1. individual HF molecule on an unsupported graphene monolayer containing a single-ring six-vacancy cluster with 6 O_C substitutions on its rim, at the physisorption minimum: r2SCAN+rVV10 max. atomic displacement (sheet) 0.01 angstrom, total spin moment Ms 0.00 μB